Crystal & Symmetry & Case & Method & Remark & Result \\
\hline
InRuO3 & P63 & - & r2SCAN meta-GGA & - & ρ 7.54 g/cm³; decomposition energy (negative if stable) 153 meV per atom; cohesive energy of the solid 4.75 eV atom⁻¹; Fermi-level density of states 0.09 per eV per atom \\
CuGa2Si2 & P-4m2, #115 & - & r2SCAN meta-GGA & - & total magnetic moment per atom 0.0 μB per atom \\
SrCoSb2S5 & P21/c, #14 & - & r2SCAN meta-GGA & - & ρ 4.12 g/cm³; decomposition energy (negative if stable) 50 meV per atom; cohesive energy of the solid 3.74 eV atom⁻¹ \\
Sr12Co5MnGa6As6O18 & C222, #21 & - & r2SCAN meta-GGA & - & maximum magnetic moment on an individual atom 3.26 μ_B; saturation magnetization 0.00 T; spin polarization ratio at the Fermi energy (absolute value) 0.00 %; min(E_non-FM) − EFM -51.6 meV per magnetic atom \\
Mn2ZrS4 & P4122, #91 & - & r2SCAN+rVV10 & - & V/N 21 A^3/atom \\
BaAuGaSe3 & P4/mcc, #124 & - & r2SCAN meta-GGA & - & total magnetic moment per atom 0.0 μB per atom \\
Pd2CdPb & Fm-3m & - & r2SCAN+rVV10 & - & bulk elastic modulus 119 GPa \\
SnIr2O6 & C2/m, #12 & no spin & r2SCAN+rVV10 & - & ρ 10.11 g/cm³; cohesive energy of the solid 5.12 eV atom⁻¹ \\
SrMgIn2O5 & P21/m, #11 & - & r2SCAN meta-GGA & - & calculated minimum direct energy gap 1.12 eV \\
Co2NbN2 & C2/m, #12 & - & r2SCAN+rVV10 & - & elastic shear modulus 85 GPa; Young modulus 229 GPa \\
Nb2SiO5 & Fdd2, #43 & - & r2SCAN meta-GGA & - & calculated minimum direct energy gap 0.70 eV \\
Co6Ni4Pd3Cu11 & I4/mmm, #139 & - & r2SCAN meta-GGA & - & enthalpy of formation 0.0 eV atom⁻¹ \\
ScSbS3 & I4/mmm, #139 & - & r2SCAN+rVV10 & - & ρ 4.16 g/cm³; decomposition energy (negative if stable) 292 meV per atom; cohesive energy of the solid 4.22 eV atom⁻¹; Fermi-level density of states 0.36 per eV per atom \\
WRuIr2Pt & P21/m, #11 & compare: mixture & BEEF-vdW & - & formation energy calculated with the BEEF-vdW functional -0.187 eV atom⁻¹; formation energy uncertainty from the BEEF-vdW ensemble 0.052 eV atom⁻¹; ensemble error estimate for the energy with respect to the mixture of competing phases 11 meV per atom; share of ensemble functionals that energetically favor it over the mixture of competing phases 0.00 % \\
Si3B22C4 & P1 & (01-1) surface & r2SCAN meta-GGA & may be polar & E_surf 2.6 J/m^2 \\
SrPtAs & P63/mmc, #194 & - & r2SCAN meta-GGA & - & V/N 24 A^3/atom \\
InRuO4 & Cmmm & - & r2SCAN meta-GGA & - & calculated minimum direct energy gap 0.64 eV \\
K5AgO2S & P4/mmm & - & r2SCAN+rVV10 & - & enthalpy of formation -1.1 eV atom⁻¹ \\
HgAs2 & P-3m1, #164 & - & r2SCAN+rVV10 & - & calculated band-gap energy 0.2 eV \\
K3P11 & Pbcn, #60 & - & r2SCAN+rVV10 & - & ρ 2.05 g/cm³; decomposition energy (negative if stable) -4 meV per atom; cohesive energy of the solid 3.36 eV atom⁻¹ \\
PtC & P21/m, #11 & - & r2SCAN+rVV10 & - & V/N 12 A^3/atom \\
NiTi2NbN5 & Cm, #8 & - & r2SCAN meta-GGA & - & total magnetic moment per atom 0.0 μB per atom \\
YScZrO5 & P-1 & - & r2SCAN meta-GGA & - & total magnetic moment per atom 0.0 μB per atom \\
Mn3InC & Pm-3m, #221 & - & r2SCAN meta-GGA & the magnetic order is undecided & total magnetic moment per atom 0.0 μB per atom \\